{"compound": "gaseous B(NH2)(NHtBu)", "system": "name: amido(tert-butylamido)boron", "method": "ωB97M-V//ωB97X-D3(BJ)", "remark": "not checked against measurements", "adiabatic electron affinity [eV]": 0.15}
{"compound": "the gas-phase dissociative electron attachment e⁻ + MgCp(SiMe3) → Mg(SiMe3) + Cp⁻", "method": "r2SCAN-D4//ωB97X-D3(BJ)", "remark": "not checked against measurements", "thermochemical threshold energy at 0 K [eV]": 1.79}
{"compound": "bixbyite-structure In₂O₃(111) fluorinated to 3.4 F per nm²", "system": "reaction In(CH3COO)* + 2 F* → In vacancy + InF2(CH3COO)(g) at a top In atom (originally bonded to 3 O and 3 F), 1.78 nm² cell", "method": "RPBE//r2SCAN+rVV10", "remark": "not checked against measurements; a state may be metastable", "desorption energy of the etch product [eV]": 2.97}
{"compound": "GaF3(01-12) at its fivefold site", "system": "reaction Ga* + 3 F* + 3 Htfac(g) → Ga vacancy + Ga(tfac)3(g) + 3 HF(g) (tfac = trifluoroacetylacetonate) at a top Ga atom (originally bonded to 5 F), 2.01 nm² cell", "method": "r2SCAN+rVV10", "remark": "this method missed its lab check on which materials etch", "overall reaction energy per atom removed [eV]": 3.34}
{"compound": "monoclinic ZrO2", "space_group": "P21/c", "system": "Ca on Zr's site next to Ta on Zr's site, charge -2, spin 1/2, about C1 symmetry, nucleus: Ca with 7 O at 2.22 to 2.43 Å, part of the defect, 3.31 Å from the atom with the most spin", "method": "r2SCAN on HSE06 geometries", "quadrupole coupling eQVzz/h of ⁴³Ca [MHz]": -1.62, "net spin on the atom (in its Voronoi cell) [electrons]": 0.001}
{"compound": "amorphous SiO₂ with 4.1 OH groups/nm²", "system": "F atom (in a molecule with no bond to the surface; bonded to C; F-C 1.31 Å; one of 4 alike) of intact adsorbed hexafluorobutadiene, coverage 0.69 per nm²", "method": "r2SCAN ΔSCF on r2SCAN+rVV10 geometries", "remark": "not checked against measurements; one small patch, and a learned potential made the glass; the surface is metastable, as it has a lower form", "core-level F 1s binding-energy shift (relative to F bonded to C in gaseous C4F6, F-C 1.31 Å) [eV]": -0.78, "initial-state part of the F 1s shift (relative to F bonded to C in gaseous C4F6, F-C 1.31 Å) [eV]": 0.04, "final-state (screening) part of the F 1s shift (relative to F bonded to C in gaseous C4F6, F-C 1.31 Å) [eV]": -0.82}
{"compound": "aluminium nitride", "system": "defect pair of B at the Al position and B at the Al position, charge +1, spin 1/2, about C1 symmetry, nucleus: Al with 4 N at 1.87 to 1.94 Å, 1.94 Å from the atom with the most spin", "method": "DD-PBE0 on HSE06 geometries", "quadrupole coupling eQVzz/h of ²⁷Al [MHz]": 5.52, "net spin on the atom (in its Voronoi cell) [electrons]": 0.000}
{"compound": "molybdenite (molybdenum(IV) sulfide)", "space_group": "P6₃/mmc, No. 194", "system": "Li at the Mo position", "method": "DD-RSH-CAM", "remark": "a lower state may be missing", "transition level below conduction band (-1/-2) [eV]": 0.50}